SevenNet-l3i5 (machine-learned potential) predicts that a Co substitutional on Cu in cubic ScCu4Sn [F-43m] (sublattice concentration 1/16) has a substitutional energy of -0.1 eV.
GGA-PBEsol predicts that an O substitutional on F (2-fold site) in monoclinic YCoF5 [C2/c] (sublattice concentration 1/20) has a substitutional energy of 1.9 eV.
r²SCAN+SOC gives a Zn substitutional on Ga (next to 1 Fe and 10 Ga) in orthorhombic MnFeGa12 [Amm2] (sublattice concentration 1/24) (remark: doubtful: it includes the strain energy of another functional's geometry) a substitutional energy of -0.4 eV.
LAK gives Pb substituting for Mo in MoIr3 [P63/mmc] (1 in 6) (remark: doubtful: it includes the strain energy of another functional's geometry) a substitutional energy of 3.4 eV.
HSE06+D3(BJ) predicts that a Pb substitutional on Bi (site 3 of 3) in trigonal ScBi3Sb2Te9 [P3m1] (sublattice concentration 1/9) (remark: doubtful: it includes the strain energy of another functional's geometry) has a substitutional energy of -0.1 eV.
BEEF-vdW predicts that a S substitutional on O (site 2 of 5) in orthorhombic Y3WO7 [C222_1] (sublattice concentration 1/28) (remark: doubtful: it includes the strain energy of another functional's geometry) has a substitutional energy of 4.3 eV.
GGA-PBEsol gives a Pb substitutional on Sr (site 2 of 2) in orthorhombic Ba3Sr4O7 [Immm] (sublattice concentration 1/8) a substitutional energy of 3.3 eV.
r²SCAN+D3(BJ) gives a Bi substitutional on Te in orthorhombic ordered ZnS0.75Te0.25 [Amm2] (sublattice concentration 1/4) a substitutional energy of 2.3 eV.